r2SCAN+rVV10 predicts that an inhibitor layer of acetic acid (bound by AcOH + OH* → C2H3O2* + H2O) on a-HfO₂ (6.7 OH/nm²) (lateral cell area: 1.19 nm²) (remark: this method missed its lab check on layers' densities and losses; one patch of a glass that a learned potential made) has a differential adsorption reaction energy per molecule, 5 → 5.9 molecules/nm² (negative = exothermic) of -0.13 eV and a differential adsorption reaction energy per molecule, 5.9 → 6.7 molecules/nm² (negative = exothermic) of 0.25 eV.